r2SCAN+U predicts that K5V10O4F17 (Cmm2) has a net spin moment of 0.00 μB/atom.
r2SCANh gives MgSnP2 (I-42d) a net spin moment of 0.00 μB/atom.
PBE predicts that GdAgTl (P6_3/mmc) has a net spin moment of 2.43 μB/atom.
r2SCAN+rVV10 gives SrZrSiO5 (C2/c) a net spin moment of 0.00 μB/atom.
r2SCAN+rVV10 predicts that sulvanite-type Cu3TaS4 (P-43m) has a net spin moment of 0.00 μB/atom.
r2SCAN gives LaCd3Bi3 (R3m) a net spin moment of 0.00 μB/atom.
r2SCAN+rVV10 gives CsSbI6 (C2/c) a net spin moment of 0.00 μB/atom.
r2SCAN+rVV10 predicts that zinc-blende AlP has a net spin moment of 0.00 μB/atom.
r2SCAN gives GdZrAu2Ga2 (P-6m2) a net spin moment of 1.29 μB/atom.
r2SCAN+rVV10 gives CuGaI2 (I4/mcm) a net spin moment of 0.00 μB/atom.
r2SCAN predicts that Sc(BF4)F2 (I-4) has a net spin moment of 0.00 μB/atom.
r2SCAN+U predicts that MnW2O4 (I4_1/amd) has a net spin moment of 0.00 μB/atom.
r2SCAN+rVV10 gives Li2MgSiSe4 (Pna2_1) a net spin moment of 0.00 μB/atom.
r2SCAN+U predicts that MnGeO3 (C2/m) has a net spin moment of 0.00 μB/atom.
r2SCAN gives SrAl2S4 (Cccm) a net spin moment of 0.00 μB/atom.
r2SCAN+rVV10 gives TlTmTe2 (P6_3/mmc) (remark: 4f moments left out) a net spin moment of 0.00 μB/atom.
r2SCAN predicts that TiNi2Be3 (P6/mmm) has a net spin moment of 0.07 μB/atom.
r2SCAN predicts that NaMgCoH4 (I4mm) has a net spin moment of 0.00 μB/atom.
PBE gives CoAsO4 (P2_1/c) a net spin moment of 0.00 μB/atom.
r2SCAN+U predicts that FeCl3 (R-3c) has a net spin moment of 0.00 μB/atom.
PBE predicts that CsHoCdTe3 (Cmcm) (remark: 4f moments left out) has a net spin moment of 0.00 μB/atom.
r2SCAN predicts that LiLaMnGe2 (I-4m2) has a net spin moment of 0.80 μB/atom.
r2SCAN+rVV10 gives Ba5H2Se3F10 (P1) a net spin moment of 0.00 μB/atom.
r2SCAN gives TaNbBe4 (F-43m) a net spin moment of 0.00 μB/atom.